Computed values

| Compound | Symmetry | Case | Theory | Remark | Calculated band-gap energy [eV] |
|---|---|---|---|---|---|
| ordered Sc$_{0.5}$Al$_{0.5}$N | P3m1 | -1% (11$\bar{2}$0) biaxial strain | PBEsol | - | 3.29 |
| MgSnTe$_{2}$ | P3m1 | - | r2SCAN+rVV10 | doubtful: the gap is so narrow that the bands may be crossed or inverted | 0.07 |
| InGa2P3 | P3m1 | -1.6% biaxial strain in the (0001) plane | DD-PBE0 | - | 1.59 |
| Si4As7N | R3 | - | HSEsol | - | 0.00 |
| B$_{4}$PAsSb$_{2}$ | I$\bar{4}$2m | +3% (001) biaxial strain | HSE12 | - | 1.23 |
| Ag3TeSe3Br | R3m | - | LDA (VWN) | - | 0.48 |
| InSbO$_{3}$ | R3m | - | DD-PBE0 | - | 4.85 |
| Ca4ZnO5 | I4 | - | DD-r2SCANH | - | 6.15 |
| Cu7Ga | Fm-3m | - | PBEsol | - | 0.00 |
| BeSeO$_{4}$ | I$\bar{4}$ | - | r²SCAN | - | 5.04 |
| InLa$_{3}$Mg$_{2}$ | Cmmm | - | r²SCAN | - | 0.00 |
| SnAgCsCl$_{6}$ | P312 | +2.25% [11$\bar{2}$0]/[1$\bar{1}$00] shear strain | SCAN | - | 2.23 |
| Cs2AgRhCl6 | P-3m1 | -2% biaxial strain in the (10-10) plane | DD-RSH-CAM+SOC | - | 4.93 |
| Ti$_{2}$Nb$_{2}$CN$_{3}$ | P2/m | with the lattice vectors of Nb$_{2}$Mo$_{2}$CN$_{3}$ | AM05 | - | 0.00 |
| AlZn$_{4}$Cu$_{2}$Si | P$\bar{6}$m2 | with the lattice vectors of Pt$_{2}$Zn$_{4}$AlSi | HSE12s | - | 0.00 |
| TlNa$_{2}$PSe$_{4}$ | I$\bar{4}$2m | - | DD-r2SCANH | - | 3.25 |
| Al$_{2}$AgCuNi$_{4}$ | Cmmm | - | LDA | - | 0.00 |
| Cr$_{3}$VB$_{2}$ | Fmm2 | +1.6% strain applied along the [001] axis | HISS | - | 0.00 |
| Al$_{2}$CuCo | P4/mmm | with the lattice vectors of TiCuAl$_{2}$ | LDA | - | 0.00 |
| ordered Sn$_{0.25}$Si$_{0.75}$ | P3m1 | external pressure of 4 GPa | r2SCANh | - | 0.49 |
| Cs2KRbTe2 | P-4m2 | - | GW (G0W0 from HSE06) | - | 3.36 |
| Sn$_{2}$Be$_{2}$P$_{3}$As | C2 | -1.2% (001) biaxial strain | DD-r2SCANH | - | 1.54 |
| MgBa$_{3}$N | Pm$\bar{3}$m | - | PBEsol | - | 0.00 |
| B$_{3}$GaP$_{4}$ | P3m1 | - | HISS+SOC | doubtful | 0.57 |